the He + Ba system (two neutral atoms in free space) (classical trajectories on the repulsive branch of the lowest potential curve found, at the stated c.m. energy) was studied in scalar-relativistic MP2 (remark: not checked against measurements), where its transport cross-section σtr at E = 100 eV equals 2.06 Å², its transport cross-section σtr at E = 300 eV equals 1.01 Å², its transport cross-section σtr at E = 1000 eV equals 0.395 Å² and its transport cross-section σtr at E = 3000 eV equals 0.148 Å².
A free-standing 2.99 nm thick (0001) film of Ru (space group P63/mmc) (14 atomic layers, with 7.9 N atoms/nm² adsorbed in an ordered layer on the top face, 300 K, current along [11-20]) was studied in r2SCAN (remark: not checked against measurements), where its conductance per unit width in the ballistic limit equals 49.1 G₀/nm, its G_ballistic/A equals 1.27 ×10¹⁵ S/m², its specific ballistic conductance (G/A) divided by its bulk value equals 0.873, its relative conductivity σ/σ_bulk (constant-τ approximation, same τ for both) equals 0.655 and its ballistic conductance normalized to the clean-film value in the same crystallographic direction equals 0.847.
HI adsorbate on the clean (111) surface of iridium (coverage 0.98 per nm², reacted: split into I (on Ir) and H (on Ir), 1 I-H bond opened) was studied in vdW-DF2 (remark: the same calculation in r2SCAN+rVV10 missed its lab check; other products may be lower), where its adsorption energy with surface reaction, referenced to the gas-phase molecule (exothermic negative) equals -1.72 eV.
the gas-phase reaction LaH3 + H2O → LaH2(OH) + H2 was studied in r²SCAN-D4//PBE0-D3(BJ) (remark: not checked against measurements), where its reaction enthalpy at 298 K equals -190.7 kJ/mol.
breakdown of Al(CH3)Br already adsorbed on molybdenum (321) into AlBr* and CH3* was studied in r²SCAN+rVV10//rev-vdW-DF2 (remark: this method puts whole depositions too far uphill), where its energy change of the surface reaction, each species adsorbed on its own equals -0.94 eV.
Within r²SCAN+rVV10//rev-vdW-DF2, SiH3I(ads) → SiH3(ads) + I(ads) on TiSi(210) (Si termination, b < c < a setting) (remark: the same calculation in rev-vdW-DF2 missed its lab check; it probably has a faster way to split) is found to have a transition-state energy relative to the adsorbed reactant of 0.01 eV and an ETS − E(gas-phase reactant) of -1.81 eV.
An O atom (bonded to 2 Ga and 1 Zn; 3.32 Å from the defect) at an O vacancy holding two H (charge +2; as one H on metal and a hydroxyl; the missing O was bonded to 1 Ga and 3 Zn; nearest metals Ga at 1.7 Å, Zn at 2.0 Å, Zn at 2.1 Å, Zn at 2.4 Å and Ga at 3.3 Å) in In-Ga-Zn oxide (amorphous, 1:3:6 metal atomic ratio) was studied in HSE06 on r²SCAN geometries (remark: such values missed their lab check; a learned potential made the glass; includes a lasting rearrangement of the glass), where its C_Q(¹⁷O) equals 5.69 MHz.
Within HSE06, an aluminum-on-silicon substitution complexed with the hydrogen interstitial in α-quartz SiO2 (charge +1, spin 1/2, about C1 symmetry, nucleus: O with 2 Si at 1.60 to 1.63 Å, 2.54 Å from the atom with the most spin) (remark: HSE06, which gave the structure, may spread the hole too far) is found to have a ¹⁷O Fermi contact term of -12.7 MHz, a uniaxial hyperfine constant b of the oxygen-17 nucleus (A∥ = a + 2b) of -15.6 MHz, a quadrupolar coupling constant χ of oxygen-17 of -4.77 MHz, an electric field gradient asymmetry parameter of 0.40, a spin density integrated over the atom's Voronoi cell of 0.087 electrons and a PAW-sphere s spin population of the atom of 0.002 electrons.
A surface W atom (bonded to 10 W, and to 2 C of the adsorbate; level with the adsorbate-free surface's top heavy atom; one of 2 alike) beside intact adsorbed 3-hexyne on adsorbate-free W(110) (surface coverage 0.88 nm⁻²) was studied in PBEsol ΔSCF on r²SCAN+rVV10 geometries (remark: its lab check passed, but had no case like this), where its binding energy of the W 4f7/2 photoemission line (zero at the Fermi level, calibrated using one measured line) equals 31.36 eV and its tungsten 4f7/2 core-electron binding energy shift (ΔCEBE) from the same level in the substrate equals -0.03 eV.
wurtzite GaN co-doped with Mg (16.7% of cation sites) and Zr (16.7% of cation sites) (no applied stress, one quasirandom Ga32Mg8Zr8N48 supercell, single-domain homogeneous reversal by way of the h-BN-type structure) was studied in HSE06 on r²SCAN+rVV10 geometries, where its theoretical band gap Eg (at the transition state) equals 2.4 eV.
gaseous NiCl2(PH3)⁻ (doublet, anion of: dichloro(phosphine)nickel) was studied in ωB97X-D3(BJ), where its Hirshfeld charge q(Ni) equals -0.08 e, its Hirshfeld partial charge on each chlorine atom equals -0.49 e, its Hirshfeld charge of the phosphine ligand equals 0.07 e, its integrated spin density on the Ni atom (Hirshfeld partitioning) equals 0.91, its Hirshfeld spin population ρ_spin of each Cl equals 0.03 and its Hirshfeld spin population of the coordinated phosphine equals 0.02.
Within harmonic transition-state theory on rev-vdW-DF2, the reaction CN* → C* + N* on Si-terminated TaSi2(10-12) (remark: this method missed its lab check on barriers; the surface itself rearranges) is found to have a log10(k1/s⁻¹), forward step, T = 200 °C of 3.9, a log10(k1/s⁻¹), forward step, T = 300 °C of 5.4, a log10(k1/s⁻¹), forward step, T = 400 °C of 6.5 and a log10 kb (s⁻¹ per site, unit coverages) at 300 °C of 0.6.
CH adsorbed on Ni/Si-terminated NiSi(111) precovered with 7.8 Si per nm² (1.16 nm² cell) was studied in rev-vdW-DF2 (remark: this method missed its lab check on clean surfaces; the surface itself rearranges), where its reaction energy of formation from gaseous CH4 and gaseous H2 equals 0.71 eV and its adsorption energy penalty vs. the clean surface (positive = weaker binding) equals -0.22 eV.
Within r2SCAN, a Ga atom (bonded to 4 O at 1.81 to 1.87 Å) (the higher in coupling of 2 such) in In-Ga-Zn oxide (amorphous, 3:1:1 metal atomic ratio) (pristine structure from quench run 3) (remark: such values missed their lab check; a learned potential made the glass) is found to have a ⁷¹Ga quadrupole coupling C_Q (eQV_zz/h) of 12.7 MHz and a quadrupolar asymmetry parameter ηQ of 0.68.
An O atom (bonded to 1 In and 2 Ga; 3.11 Å from the defect) at an O vacancy holding one H (charge +1; as H on metal; the missing O was bonded to 4 Ga; nearest metals Ga at 1.8 Å, Ga at 2.0 Å, Ga at 2.2 Å, Ga at 2.2 Å and Ga at 3.3 Å) in amorphous In-Ga-O with In:Ga = 1:2 was studied in r2SCAN (remark: not checked against measurements; a learned potential made the glass; without the cell's charged background, about 0.2 eV higher per unit of positive charge; with the core hole its sign may differ), where its initial-state contribution to the O 1s binding energy shift from the average over O atoms in the defect-free film equals -0.11 eV and its O 1s binding energy shift in the initial-state approximation, relative to the same atom without the defect equals 0.10 eV.
Y4PdGa12 (space group #229) (DFT-r2SCAN optimised crystal structure) was studied in LAK + Boltzmann transport with a constant mean free path (remark: the same calculation in r2SCAN missed its lab check), where its ordinary Hall effect (OHE) coefficient at 295 K (weak field, negative for electrons) equals 5.59 ×10⁻¹⁰ m³/C.
Within r²SCAN-D4//ωB97X-D3(BJ), the capture of a free electron by vapor-phase ScCl3(CO) with dissociation to ScCl3⁻ + CO (remark: not checked against measurements) is found to have a thermochemical threshold at 0 K of -1.13 eV.
An oxygen-on-carbon substitution complexed with a silicon vacancy defect in 4H-SiC (space group #186) (on a hexagonal C lattice site and a quasi-cubic Si lattice site, total spin moment 2 μB in the 0 charge state and 1 μB in the -1 charge state) was studied in DD-r²SCAN (remark: such barriers missed their lab check, and real ones can be far lower), where its Marcus-theory energy barrier to electron capture, initial charge 0 equals 0.75 eV and its Marcus barrier for valence-band hole capture by the -1 charge state equals 2.27 eV.
La- and W-codoped o-HfO2 (Pca2₁), La at 12.5% and W at 6.25% of the cation sublattice (stress-free, one SQS (Hf26La4W2O64), homogeneous switching, polar layers become spacers and spacers become polar) was studied in r²SCAN+rVV10 (remark: this method missed its lab check; another path to the same state is lower; real films switch at far lower fields), where its theoretical intrinsic coercivity from the steepest slope of the polarization-reversal path, forward equals 11.2 MV/cm and its theoretical intrinsic coercivity from the steepest slope of the polarization-reversal path, backward equals 7.4 MV/cm.
A Zn atom (bonded to 4 O; 2.49 Å from the defect) at interstitial H (charge +1; as a hydroxyl; nearest metals Zn at 2.3 Å, Zn at 2.3 Å, Zn at 2.5 Å, Zn at 2.5 Å and In at 2.6 Å) in amorphous In-Zn-O with In:Zn = 1:3 was studied in r2SCAN (remark: not checked against measurements; a learned potential made the glass; without the cell's charged background, about 0.2 eV higher per unit of positive charge; with the core hole its sign may differ), where its initial-state contribution to the Zn 1s binding energy shift from the average over Zn atoms in the defect-free film equals -0.12 eV and its Zn 1s binding energy shift in the initial-state approximation, relative to the same atom without the defect equals 0.10 eV.
Within scalar-relativistic r²SCAN, the Sn + La system (two neutral atoms in free space) (best candidate found for the electronic ground state) is found to have a highest occupied orbital eigenvalue εH at 1.4 Å of -3.16 eV, a highest occupied orbital eigenvalue εH at 1.5 Å of -2.90 eV, a highest occupied orbital eigenvalue εH at 1.6 Å of -2.85 eV, a highest occupied orbital eigenvalue εH at 1.8 Å of -3.06 eV, a highest occupied orbital eigenvalue εH at 2 Å of -3.08 eV and a highest occupied orbital eigenvalue εH at 2.2 Å of -3.27 eV.
An osmium substitutional in Al (space group #225) was studied in RPBE + defect scattering theory, where its residual resistivity increase per at.% of defects, dilute limit equals 6.01 μΩ cm per at.%.
Within ωB97X-D3(BJ), gaseous Co(SiH3)(CO)3⁺ (doublet, cation of: tricarbonyl(silyl)cobalt) is found to have a Hirshfeld charge q(Co) of 0.20 e, a net Hirshfeld charge of the SiH3 fragment of 0.21 e, a lowest Hirshfeld charge on any carbonyl ligand of 0.19 e, a highest Hirshfeld charge on any carbonyl ligand of 0.22 e, an integrated spin density on the Co atom (Hirshfeld partitioning) of 1.15 and a Hirshfeld spin population on the SiH₃ ligand of -0.09.
wurtzite GaN doped with 25% B on the cation sites (no applied stress, one SQS realization with cell contents Ga36B12N48) was studied in r²SCAN+rVV10, where its ρ equals 5.848 g/cm3, its effective polar phonon wavenumber perpendicular to c equals 600 cm-1 and its effective polar phonon frequency along c equals 525 cm-1.